First-principles data

Within HISS, the (10-10) surface of Mo2GaC MAX phase in P63/mmc (5.3 Å film) is found to have a work function of 4.6 eV.
Within HSEsol, a (010)-oriented film of Bi1 Mg5 Rh6 (about 13 Å thick ({110} on the underlying cubic axes), with Li for the outermost Mg) is found to have a work function of 4.1 eV.
Within DFT-r2SCAN, Ru1 V2 in I4/mmm, no. 139 is found to have a lattice constant a of 2.960 Å and a lattice constant c of 9.033 Å.
Within DFT-PBEsol, Tl3FeCl5 in Fmmm is found to have a lattice constant a of 11.56 Å, a lattice constant b of 11.56 Å and a lattice constant c of 14.50 Å.